Simulation summary

## K6OTe2 (space group Fm-3m)
DFT-PBEsol results
cell volume per atom: 32.8 Å³/atom

## CuInGa4O8 (space group F-43m)
DFT-r2SCAN results
cell volume per atom: 10.9 Å³/atom

## PbCdSe2 (space group P-4m2)
vdW-DF-C09 results
CBM effective mass: 0.86 mₑ

## cubic MgO2, (001)-plane biaxial strain: -1%
PET-OMat-S (machine-learned potential) results
total energy per atom referenced to zero strain: 1.446 meV atom⁻¹
mean biaxial stress (tension positive): -2.378 GPa